Calculated properties

[DFT-LDA] HgCu2GeSe3Te [Cm]: volume = 24.1 Å^3/atom
[PET-MAD-S 1.6 (machine-learned potential)] Sn2SiGe4C [Cm]: E_f = 0.32 eV atom⁻¹
[MACE-MPA-0 (machine-learned potential)] ZrVNb2N4 (zirconium vanadium niobium nitride) [P3m1]: volume = 10.7 Å^3/atom
[DFT (PBEsol)] Na4CuI5 (sodium copper iodide) [Immm]: E_f = -1.11 eV atom⁻¹
[DFT (r2SCAN)] rock-salt ScP [Fm-3m]: arithmetic mean of the Voigt and Reuss shear moduli = 70.43 GPa, isotropic Young's modulus in the Voigt–Reuss–Hill (VRH) scheme = 171.8 GPa, single-crystal elastic constant C11 = 226.8 GPa, single-crystal elastic constant C12 = 40.01 GPa, single-crystal elastic constant C44 = 58.23 GPa, highest zone-center phonon frequency of the computed cell = 322.4 cm^-1
[AM05] IrPt2Al2 intermetallic [C2/m]: volume = 15.0 Å^3/atom
[DFT (PBEsol)] RuIr intermetallic [P-6m2]: ρ_ph(300 K) in the ab plane = 8.201 μΩ-cm, phonon-induced electrical resistivity in the c direction at 300 K = 7.739 μΩ-cm, EPC constant λ = 0.430, electronic MFP λ_e (T = 300 K) = 6.957 nm
[DFT (r2SCAN)] antiperovskite InMn3N: net spin moment = 2.09 μ_B/atom [measured: saturation moment per atom = 0.618 μB (perovskite, ferromagnetic, per Mn atom)]
[DFT (PBEsol)] BaCo2Si2 [I4/mmm]: volume = 17.9 Å^3/atom
[hybrid DFT (HSE06)] HfFeNiSi2 [I-4m2], -2.4% uniaxial strain along [001]: volume = 13.1 Å^3/atom
[hybrid DFT (HSE06)] YAlN2 [P3m1], -1.5% uniaxial strain along [1-100]: computed direct band gap = 3.684 eV
[DFT (PBEsol)] ZrVW2N2 (zirconium vanadium tungsten nitride) [Amm2], cell parameters taken from ZrTiW2N2: DOS within ~0.2 eV of E_F = 0.646 states/eV per atom, direction-averaged ω_p = 3.574 eV, orientationally averaged ρλ figure of merit = 12.81 10⁻¹⁶ Ω m²
[SevenNet-l3i5 (machine-learned potential)] Lu2SiO5 [C2/c]: E_f = -3.22 eV atom⁻¹
[hybrid DFT (HSE06)] NbAgNi4 [F-43m]: E_f = -0.01 eV atom⁻¹
[rVV10] PSe2S3F [P1]: lowest Γ-point phonon frequency excluding acoustic modes (imaginary reported as negative) = 28.57 cm^-1
[DFT (PBEsol)] BaNiRhGe2 (barium nickel rhodium germanide) [I-4m2]: E_f = -0.59 eV atom⁻¹
[hybrid DFT (HSE06)] Na2TiWN4 (sodium titanium tungsten nitride) [I-4]: E_f = -0.81 eV atom⁻¹
[OFR2] SrLaAg2Sb2 (strontium lanthanum silver antimonide) [P-3m1]: DOS within ~0.2 eV of E_F = 0.365 states/eV per atom
[MACE-MPA-0 (machine-learned potential)] Ta5Sn intermetallic [Cmmm]: bulk elastic modulus = 210 GPa
[DFT-LDA] Fe2Co3 intermetallic [I4/mmm]: E_f = 0.04 eV atom⁻¹
[OFR2] ZrVGe (zirconium vanadium germanide) [P4/nmm]: E_f = -0.72 eV atom⁻¹
[PBEsol+DMFT] LaTiPt2Zn intermetallic [I-4m2]: largest long-lived d-shell local moment in the paramagnetic state = 0.326 μB, largest instantaneous d-electron local moment = 1.643 μB, quasiparticle mass enhancement 1/Z = 1.157
[PET-MAD-S 1.6 (machine-learned potential)] Na3Fr2I2Br3 [C2/m] (remark: without LO-TO splitting): highest Γ-point phonon frequency = 169 cm^-1
[mBEEF] Zr3PtAl3Ge2 [P-62m]: DOS within ~0.2 eV of E_F = 0.712 states/eV per atom